With B3LYP-D4/C-PCM, we obtain for the first transition state for cleavage of the Al–As bond in the AlAs cluster model Al(OH)2(H2O)-AsH2 by OH⁻ in aqueous solution (3 further explicit waters, etchant at 1 mol/L, hydrolysis; at this point: Al-As breaks) a d(Al–As) for the bond to the leaving group of 3.660 Å and an absolute value of the imaginary frequency of 52 cm-1.